DFT-PBE gives the (11-20) surface of MgCdZnO3 [P3m1] (5.0 Å film) an average distance from each atom to its closest neighbor of 1.951 Å, a film thickness t from the outermost nuclear positions of 3.687 Å and a minimum distance between any two atoms of 1.867 Å.